tetragonal Sr$_{2}$ZrSnO$_{6}$ [P4/mbm, no. 127], (100) face, 8.7 Å thick layer
functional: rev-vdW-DF2
E$_{vac}$ − E$_{VBM}$: 6.2 eV

Hf2ZrTiO8 [Pm], neutral O vacancy (next to 1 Hf and 2 Zr), 24-atom cell
functional: B3LYP
computed widest gap in the density of states around E$_{F}$: 3.469 eV
computed HOMO-LUMO gap: 1.099 eV

Ga2SeS [P3m1], sheet, 2 layers
functional: RPBE+D3
computed bandgap energy: 1.9 eV

Ru2FeSn [Fm-3m]
functional: WC
remark: doubtful: it includes the strain energy of another functional's geometry
formation energy from the elements: 0.0 eV per atom